Calculated properties

We ran r2SCAN on the (100) surface of cubic InGe14As (F-43m, no. 216) and found that its surface formation energy is 0.9 J/m^2.